Computed values

compound  space group  system  theory  remark  result
Ni5AlSeS  Cmcm  -  revTPSS  doubtful: it includes the strain energy of another functional's geometry  excess enthalpy over a mechanical mixture of I4/mmm Ni5AlSe2 and I4/mmm Ni5AlS2 -0.901 meV/atom
PtPdSi  P4/nmm  -  optB88-vdW  -  density of electronic states g(E) within roughly 0.4 eV on either side of the Fermi level 0.221 states/eV per atom
Pb6Sn2Se3Te5  Amm2  neutral Se-on-Pb antisite defect (SePb) (next to 5 Se and 1 Te), 32-atom cell  r2SCAN meta-GGA  -  calculated largest energy gap near the Fermi level 0.380 eV; calculated ε(lowest unoccupied) − ε(highest occupied) 0.000 eV
ZrZn3(0001) slab  P63/mmc  10.8 Å film  r2SCAN meta-GGA  -  density of electronic states g(E) within roughly 0.2 eV on either side of the Fermi level 0.592 states/eV per atom
Sc8P3S4  C2/m  As dopant on a P site (AsP) (site 2 of 2), 1 in 6  OFR2  doubtful: it includes the strain energy of another functional's geometry  substitutional energy 0.40 eV
Ba3Sr4(101) slab  I4/mmm  4.7 Å film  r2SCAN meta-GGA  -  work function φ 2.47 eV
MoRu2  -  (0001) thin film, about 13 Å thick, with Fe for the outermost Ru  HSE12s  -  density of electronic states g(E) within roughly 0.2 eV on either side of the Fermi level 0.586 states/eV per atom; spin polarisation in the vicinity of the Fermi level -4.83 %; maximum atom-resolved spin moment 3.493 Bohr magnetons
P  Amm2  neutral Cu interstitial defect (Cu_i), 24-atom cell, from the pure elements  r2SCAN+rVV10  doubtful: it includes the strain energy of another functional's geometry  ΔEf 0.23 eV
Co2As2O7  P1  neutral vacancy on the As sublattice (VAs) (site 1 of 2), 33-atom cell  r2SCAN meta-GGA  not the ground state  total magnetization of the cell 19 Bohr magnetons; maximum atom-resolved spin moment 2.948 Bohr magnetons
Nb2CuCS2  P3m1  -  r2SCAN meta-GGA  -  unit-cell parameter a 3.361 angstrom; unit cell dimension c 9.006 angstrom
CdHg2Te3(100) slab  I-4m2  9.2 Å film  r2SCAN meta-GGA  -  mean nearest-neighbour (NN) spacing 2.783 angstrom; vertical distance between the film's topmost and bottommost nuclei 7.536 angstrom; shortest nearest-neighbor distance 2.769 angstrom
Mg2Si2P3As  C2  S substituting for P (site 1 of 2), 4.17% S  HSE06 hybrid DFT  -  calculated largest energy gap near the Fermi level 1.863 eV; calculated ε(lowest unoccupied) − ε(highest occupied) 0.000 eV
TaSi2  P3212  Ir dopant on a Ta site (IrTa), 1 in 9  PET-OMat-S (machine-learned potential)  -  substitutional energy 1.41 eV
MgSc2VO6  P1  neutral V interstitial, 30-atom cell  HSE06 hybrid DFT  -  calculated largest energy gap near the Fermi level 2.670 eV; calculated ε(lowest unoccupied) − ε(highest occupied) 2.670 eV; total magnetization of the cell 6 Bohr magnetons; maximum atom-resolved spin moment 1.605 Bohr magnetons
Al2SiS  I-42d  -  MS2  -  electron effective mass m* 0.35 mₑ
ScCuSe2  C2/m  -  HSE12s  -  calculated VBM–CBM gap 1.77 eV
LaRhSi2  P21/m  neutral vacancy on the Si sublattice (VSi) (6-fold site), 32-atom cell, from the pure elements  DFT (PBEsol)  -  ΔEf 1.77 eV
CsCuS4  P212121  Ag substituting for Cu, 12.5% Ag  HSE06 hybrid DFT  -  unit-cell parameter a 5.344 angstrom; lattice parameter b 9.109 angstrom; unit cell dimension c 13.91 angstrom; ⟨d⟩ from the doped site to its 4 NNs 2.556 angstrom; change in cell volume per atom 1.052 %
double perovskite La2CoPtO6(010) slab  -  8.7 Å film  optB88-vdW  -  maximum atom-resolved spin moment 2.615 Bohr magnetons
AuAg8(100) slab  I4/mmm  17.2 Å film  vdW-DF  -  work function φ 4.06 eV
Mg3AlB8  P6/mmm  neutral Mg-on-Al antisite defect (MgAl), 48-atom cell, from the pure elements  r2SCAN meta-GGA  -  ΔEf 0.03 eV
Mo2C  I4/mcm  -  HSE06 hybrid DFT  -  V/N 11.5 Å³/atom
ScAuIn  P-62m  neutral vacancy on the Au sublattice (VAu) (next to 6 In and 3 Sc), 27-atom cell  r2SCAN+SOC  -  density of electronic states g(E) within roughly 0.4 eV on either side of the Fermi level 0.397 states/eV per atom
Mg2LaSi2  P4/mmm  Pb substituting for Si, 1 in 16  DFT (PBEsol)  -  substitutional energy 0.95 eV
FeCo4Pt(10-10) slab  P6/mmm  3.5 Å film  r2SCAN meta-GGA  -  E_surf 2.30 J/m²
Ca8BiSb5  I-4  -  HSEsol  -  density of electronic states g(E) within roughly 0.4 eV on either side of the Fermi level 0.514 states/eV per atom
chalcopyrite AgAlS2  I-42d  Hf substituting for Ag, 1 in 8  HSE06 hybrid DFT  -  substitutional energy 2.46 eV
MnNiF6  R-3  Mg substituting for Mn, 1 in 4  optB88-vdW  -  calculated largest energy gap near the Fermi level 0.292 eV; calculated ε(lowest unoccupied) − ε(highest occupied) 0.000 eV
Pd6Cu5Ge  Cmmm  (010) surface, 12.6 Å film  r2SCAN meta-GGA  -  E_surf 1.61 J/m²
PdZrAs2  -  (100) film, about 8 Å thick (on the ordered crystal's own axes)  MGGAC  -  work function φ 4.72 eV
Ga3Al19In2Sb24  P31m  middle pair  HSE06 hybrid DFT  -  calculated largest energy gap near the Fermi level 1.107 eV; calculated ε(lowest unoccupied) − ε(highest occupied) 1.107 eV; energy change ΔE on forming the pair from isolated defects -0.031 eV
NaCaLuH6  P-6  neutral O interstitial, 54-atom cell  HSE06 hybrid DFT  -  calculated largest energy gap near the Fermi level 4.269 eV; calculated ε(lowest unoccupied) − ε(highest occupied) 4.269 eV